Computed values

With HSEsol, we obtain for Zr substituting for W (site 3 of 4) in W2TiMoSi4 (Pmm2) (1 in 8) a density of states within about 0.4 eV of the Fermi level of 0.323 states/eV per atom.
Calculations on the (001) surface of BaAg4Zn4 (I4/m) (9.1 Å film) with r²SCAN (remark: doubtful) yield a density of states within about 0.2 eV of the Fermi level of 0.388 states/eV per atom.
With r²SCAN, we obtain for RhPt2CuAl8 (P422) a density of states within about 0.4 eV of the Fermi level of 0.383 states/eV per atom.
Calculations on Lu5ScSe4S4 (P1) with r²SCAN yield a volume of 23.3 Å³ per atom.
Calculations on a neutral Cu-site vacancy ($\mathrm{V_{Cu}}$) (next to 9 Cu and 3 Rh) in Rh-Cu compound Rh$_{2}$Cu$_{5}$ (No. 2) (28-atom supercell, Cu-rich conditions) with GGA-PBEsol yield a defect formation energy of 1.51 eV.
Calculations on titanium aluminum carbide (Ti$_{6}$Al$_{2}$C) (No. 225) with SevenNet-l3i5 (machine-learned potential) yield a volume of 15.7 Å³ per atom.
Calculations on a neutral Al-on-Y antisite (11-fold site) in Y6Ga2Al (P-62m) (27-atom cell) with r²SCAN yield a mean outward shift of the defect site's first shell of neighbours of 0.010 Å and a largest shift of a host atom of 0.868 Å.
Calculations on P at the Bi position ($\mathrm{P_{Bi}}$) in tetragonal zircon bismuth vanadate (substituted fraction x = 1/6) with GGA-PBEsol yield a substitution energy of 0.82 eV.